Calculated properties

compound & space group & system & theory & remark & result \\
\hline
ordered Hf$_{0.5}$Zr$_{0.5}$O$_2$ & Pc & substitutional Pt on the Hf site, total spin moment of 1 μB in the -5 charge state and 0 μB in the -6 charge state & HISS + one-dimensional multiphonon theory with HSE06 coupling & it has rearranged away from the named sites; one charge is never the lowest (negative U); an unsure charge correction; the repulsion is overstated; such values missed their lab check badly, and real capture can be far faster & direct multiphonon electron capture cross-section at 300 K, charge state -5 5e-23 cm² \\
wurtzite GaN & - & Rh interstitial defect, spin-polarized, total moment 1 μB at charge state 0 and 0 μB at charge state -1, not the lowest-energy structure but a metastable one at charge state 0 & DD-r2SCAN + one-dimensional multiphonon theory with HSE06 coupling & other routes probably dominate; such values missed their lab check badly, and real capture can be far faster & direct multiphonon electron capture cross-section at 300 K, charge state 0 3.1e-18 cm² \\
hexagonal La2O3 & P-3m1 & Zr on La's site, net spin 0 μB at charge +1 and 1 μB at charge 0, in a metastable form at charge +1 & HISS + one-dimensional multiphonon theory with HSE06 coupling & from an extrapolated curve; near or past the s-wave limit, so it only shows fast capture; such values missed their lab check badly, and real capture can be far faster & direct multiphonon electron capture cross-section at 300 K, charge state +1 1.4e-14 cm² \\
monoclinic HfO$_2$ & P2$_1$/c & vacancy-Nb pair (V$_{O}$–Nb$_{Hf}$), O site, CN = 3 (Hf), d$_{avg}$ = 2.08 Å, M = 1 μB (q = -2), 2 μB (q = -3), metastable at q = -2 & HISS + one-dimensional multiphonon theory with HSE06 coupling & a lower electronic state was found; the spin is unsure; the carrier changes its orbital on the way; such values missed their lab check badly, and real capture can be far faster & direct multiphonon electron capture cross-section at 300 K, charge state -2 2.6e-19 cm² \\
β-Ga2O3 & C2/m & As on O's site, on the O site with 3 Ga neighbours at a mean 1.91 Å, net spin 1 μB at charge 0 and 0 μB at charge -1 & r2SCAN + one-dimensional multiphonon theory with HSE06 coupling & one charge is never the lowest (negative U); such values missed their lab check badly, and real capture can be far faster & direct multiphonon electron capture cross-section at 300 K, charge state 0 2.4e-15 cm² \\
c-Si & - & Ta interstitial defect, total spin moment of 3 μB in the +2 charge state and 2 μB in the +1 charge state & HISS + one-dimensional multiphonon theory with HSE06 coupling & the spin is unsure; other routes probably dominate; such values missed their lab check badly, and real capture can be far faster & σ$_p$ (direct multiphonon, 300 K, q = +1) 3e-21 cm² \\
sapphire (Al$_2$O$_3$) & - & Au interstitial defect, total spin moment of 1 μB in the 0 charge state and 0 μB in the -1 charge state & DD-r2SCAN + one-dimensional multiphonon theory with HSE06 coupling & one charge is never the lowest (negative U); one vibration describes it poorly; depends on where the coupling is taken; such values missed their lab check badly, and real capture can be far faster & direct multiphonon electron capture cross-section at 300 K, charge state 0 1.2e-21 cm² \\
β-N$_4$Si$_3$ & - & substitutional S on the N site, N site, CN = 3 (Si), d$_{avg}$ = 1.74 Å, M = 1 μB (q = -2), 0 μB (q = -3), metastable at q = -2 & HSE06 + one-dimensional multiphonon theory & it has rearranged away from the named sites; one charge is never the lowest (negative U); the repulsion is overstated; depends on where the coupling is taken; such values missed their lab check badly, and real capture can be far faster & direct multiphonon electron capture cross-section at 300 K, charge state -2 9.1e-19 cm²; direct multiphonon electron capture cross-section at 150 K, charge state -2 2.6e-20 cm²; direct multiphonon electron capture cross-section at 450 K, charge state -2 4.8e-18 cm²; direct multiphonon electron capture coefficient at 300 K for the defect in charge state -2 1.3e-11 cm³/s; thermal activation energy of σ$_n$ near 300 K, electron capture at q = -2 0.12 eV \\
wurtzite OZn & P6$_3$mc & Zn monovacancy, total spin moment of 1 μB in the -1 charge state and 0 μB in the -2 charge state & HSE06 + one-dimensional multiphonon theory & the carrier changes its orbital on the way; from an extrapolated curve; near or past the s-wave limit, so it only shows fast capture; depends on where the coupling is taken; such values missed their lab check badly, and real capture can be far faster & σ$_p$ (direct multiphonon, 300 K, q = -2) 6.1e-14 cm²; σ$_p$ (direct multiphonon, 150 K, q = -2) 6.4e-14 cm²; σ$_p$ (direct multiphonon, 450 K, q = -2) 7.4e-14 cm²; direct multiphonon hole capture coefficient at 300 K for the defect in charge state -2 5.4e-07 cm³/s; activation energy of the hole capture cross section near 300 K for charge state -2 0.01 eV \\
4H-SiC & P63mc & Hg on Si's site, on the hexagonal site of Si, net spin 2 μB at charge 0 and 1 μB at charge -1 & r2SCAN + one-dimensional multiphonon theory with HSE06 coupling & the carrier changes its orbital on the way; from an extrapolated curve; other routes probably dominate; such values missed their lab check badly, and real capture can be far faster & σ$_p$ (direct multiphonon, 300 K, q = -1) 3.1e-16 cm² \\
GaInO$_4$Zn & P2/m & vacancy-Mg pair (V$_{O}$–Mg$_{Zn}$), cations ordered, O site, first shell of 3 In + 1 Zn with mean distance 2.12 Å, m$_{tot}$ = 1 μB at q = +1 and 0 μB at q = 0, metastable (not lowest-energy) state at q = 0 & HSE06 + one-dimensional multiphonon theory & one charge is never the lowest (negative U); the pair isn't bound at some charges; near or past the s-wave limit, so it only shows fast capture; such values missed their lab check badly, and real capture can be far faster & direct multiphonon electron capture cross-section at 300 K, charge state +1 7.2e-13 cm²; direct multiphonon electron capture cross-section at 150 K, charge state +1 1e-12 cm²; direct multiphonon electron capture cross-section at 450 K, charge state +1 5.8e-13 cm²; direct multiphonon electron capture coefficient at 300 K for the defect in charge state +1 1.7e-05 cm³/s; thermal activation energy of σ$_n$ near 300 K, electron capture at q = +1 -0.01 eV \\
baddeleyite (O$_2$Zr) & - & substitutional Te on the O site, O site, CN = 4 (Zr), d$_{avg}$ = 2.21 Å, M = 1 μB (q = +5), 0 μB (q = +4), metastable at q = +4 & r2SCAN + one-dimensional multiphonon theory with HSE06 coupling & it has rearranged away from the named sites; one charge is never the lowest (negative U); an unsure charge correction; the host also self-traps holes; the repulsion is overstated; depends on where the coupling is taken; such values missed their lab check badly, and real capture can be far faster & σ$_p$ (direct multiphonon, 300 K, q = +4) 3.5e-22 cm² \\
alpha-Ge & - & substitutional Nb dopant, total spin moment of 1 μB in the 0 charge state and 2 μB in the -1 charge state & r2SCAN + one-dimensional multiphonon theory with HSE06 coupling & one charge would lose its carrier to a band; other routes probably dominate; such values missed their lab check badly, and real capture can be far faster & σ$_p$ (direct multiphonon, 300 K, q = -1) 3.5e-20 cm² \\
quartz (O$_2$Si) & P3$_2$21 & substitutional Be on the Si site, total spin moment of 1 μB in the +1 charge state and 0 μB in the 0 charge state & HSE06 + one-dimensional multiphonon theory & the same atoms are lower as another defect; the spin is unsure; from an extrapolated curve; such values missed their lab check badly, and real capture can be far faster & σ$_p$ (direct multiphonon, 300 K, q = 0) 2.8e-15 cm²; σ$_p$ (direct multiphonon, 150 K, q = 0) 3.9e-15 cm²; σ$_p$ (direct multiphonon, 450 K, q = 0) 2.3e-15 cm²; direct multiphonon hole capture coefficient at 300 K for the defect in charge state 0 1.6e-08 cm³/s; activation energy of the hole capture cross section near 300 K for charge state 0 -0.01 eV \\
zinc-blende SiGe & F-43m & S on Si's site, an ordered alloy, net spin 0 μB at charge +2 and 1 μB at charge +1 & r2SCAN + one-dimensional multiphonon theory with HSE06 coupling & other routes probably dominate; such values missed their lab check badly, and real capture can be far faster & σ$_p$ (direct multiphonon, 300 K, q = +1) 6.4e-22 cm² \\
zinc-blende InP & F$\bar{4}$3m & In monovacancy, total spin moment of 2 μB in the -1 charge state and 1 μB in the -2 charge state & HISS + one-dimensional multiphonon theory with HSE06 coupling & the same atoms are lower as another defect; the spin is unsure; the carrier changes its orbital on the way; from an extrapolated curve; such values missed their lab check badly, and real capture can be far faster & direct multiphonon electron capture cross-section at 300 K, charge state -1 8.7e-18 cm² \\
CuAu-I ordered InGaAs2 & P-4m2 & vacancy of In, net spin 1 μB at charge 0 and 2 μB at charge -1 & HSE06 + one-dimensional multiphonon theory & a lower electronic state was found; near or past the s-wave limit, so it only shows fast capture; such values missed their lab check badly, and real capture can be far faster & σ$_p$ (direct multiphonon, 300 K, q = -1) 1e-12 cm²; σ$_p$ (direct multiphonon, 150 K, q = -1) 7.3e-13 cm²; σ$_p$ (direct multiphonon, 450 K, q = -1) 9.2e-13 cm²; direct multiphonon hole capture coefficient at 300 K for the defect in charge state -1 1.8e-05 cm³/s; activation energy of the hole capture cross section near 300 K for charge state -1 0.00 eV \\